First-principles data

Q: What does r2SCAN meta-GGA give for BaCoN [Pbcm]?
A: The heat of formation is -0.55 eV per atom.

Q: What does r2SCAN+rVV10 give for Si3N4 [I-42m]?
A: The heat of formation is -1.16 eV per atom.
Experimentally, Si3N4 (β, P63) has a formation enthalpy of -1.261 eV/atom.

Task: estimate the r2SCAN meta-GGA result for Ge1 S5 Sr2 Zn1 [P2_1/c, No. 14].
Answer: heat of formation -1.47 eV per atom

Q: What does r2SCAN+rVV10 give for In2 O4 Sn1 [P2_12_12_1, No. 19]?
A: The heat of formation is -1.67 eV per atom.

Task: estimate the r2SCAN meta-GGA result for Hf4 Mo4 N3 [P4/mmm, No. 123].
Answer: heat of formation -1.09 eV per atom

Task: estimate the r2SCAN+rVV10 result for Al1 Au6 P3 [P-1, No. 2].
Answer: heat of formation -0.07 eV per atom

Task: estimate the r2SCAN+rVV10 result for Y2ZrN2S2 [Pnma].
Answer: heat of formation -2.18 eV per atom

Task: estimate the r2SCAN meta-GGA result for Co2 Li3 N6 Y1 Zr2 [Cm, No. 8].
Answer: heat of formation -1.02 eV per atom

Q: What does r2SCAN+rVV10 give for Ge1 S3 [Pnma, No. 62]?
A: The heat of formation is -0.24 eV per atom.

Q: What does r2SCAN+U give for manganese(IV) fluoride [I4_1md, No. 109]?
A: The heat of formation is -2.43 eV per atom.
Measurements on MnF4 (phase not stated) find a formation enthalpy of -1108 kJ/mol, or -2.297 eV/atom (298 K).

Q: What does r2SCAN+rVV10 give for NbBi2Sb [P1]?
A: The heat of formation is -0.09 eV per atom.

Task: estimate the r2SCAN+rVV10 result for As1 Hf1 Mg2 [Cmcm, No. 63].
Answer: heat of formation -0.35 eV per atom

Q: What does r2SCAN meta-GGA give for Cr5 Mn1 N3 [Cm, No. 8]?
A: The heat of formation is -0.44 eV per atom.

Task: estimate the r2SCAN+U+rVV10 result for F7 Fe1 Zr1 [P4_2/n, No. 86].
Answer: heat of formation -3.38 eV per atom

Task: estimate the r2SCAN+U+rVV10 result for F4 Ga1 Nb1 O2 [C2, No. 5] (no spin).
Answer: heat of formation -3.02 eV per atom

Task: estimate the r2SCAN+rVV10 result for SmBiMoO5 [C2/m].
Answer: heat of formation -2.42 eV per atom